compound & space group & system & theory & result \\
\hline
ScHf5N6 & C2/m, monoclinic & P(N) (site 1 of 2), 1 out of 18 & r²SCAN & a-axis length 5.587 angstrom; b-axis length 9.691 angstrom; lattice parameter c 5.581 angstrom; average distance from the dopant site to its 6 nearest neighbors 2.405 angstrom; volume change per atom 2.999 % \\
PdAgTl2Cl6 & I4/m, tetragonal & In(Tl), 1 out of 6 & vdW-DF-C09 & density of electronic states g(E) within roughly 0.4 eV on either side of the Fermi level 0.224 states/eV per atom \\
ScZrCu10 & Pmmm, orthorhombic & V(Cu)^{×} (site 1 of 5), calculated in a cell of 24 atoms & HISS & density of electronic states g(E) within roughly 0.4 eV on either side of the Fermi level 0.431 states/eV per atom \\
Ti8MnCu3 & P4/mmm & Ni substituting for Cu (site 1 of 2), 1 in 12 & r²SCAN & a-axis length 2.948 angstrom; lattice parameter c 20.66 angstrom; average distance from the dopant site to its 12 nearest neighbors 2.754 angstrom; volume change per atom -0.304 % \\